1. HoPtIn intermetallic (#189): DFT (r2SCAN) 5d-projected local density of states at the Fermi level per eV per holmium atom 1.01, 5d-projected local density of states at the Fermi level per eV per platinum atom 0.25, 5s-projected local density of states at the Fermi level per eV per indium atom 0.026, 5p-projected local density of states at the Fermi level per eV per indium atom 0.82
2. Eu$_2$IrGa$_3$ intermetallic (#194): DFT (r2SCAN) reflectivity at 450 nm 45 %, reflectivity at 550 nm 49 %, reflectivity at 633 nm 49 %, reflectivity at 650 nm 50 %
3. SrCu2InS4 (I-42m): DFT (r2SCAN) DOS(E$_F$) 0.44 per eV per atom
4. FeNi$_3$O$_{24}$P$_6$Sn$_2$ (#146): r2SCAN+U V/N 12.1 A^3/atom
5. CoNi$_2$Pt intermetallic (#139): DFT (r2SCAN) plasma energy ħω_p 6.34 eV, RMS Fermi velocity 4.18 ×10⁵ m/s, interconnect figure of merit ρλ 6.44 ×10⁻¹⁶ Ω m², min. plasma freq. 6.32 eV, highest plasma frequency ω$_p$ in any direction 6.35 eV, figure of merit ρλ along the optimal transport axis 6.35 ×10⁻¹⁶ Ω m²
6. LaRh2Zn9 (I41/amd): DFT (r2SCAN) K$_0$ 107 GPa
7. tetragonal YC2 (I4/mmm): DFT (r2SCAN) color coordinate L* 97, a* value -3, CIELAB b* (+ yellow, − blue) 11, C*$_{ab}$ 12
8. nickel platinum germanide (Ni$_2$Pt$_3$Ge) (#65): DFT (r2SCAN) n(Ge 4p) per atom summed over filled states 2.8, centroid of the occupied Ge 4p PDOS (E$_F$ = 0) -5.32 eV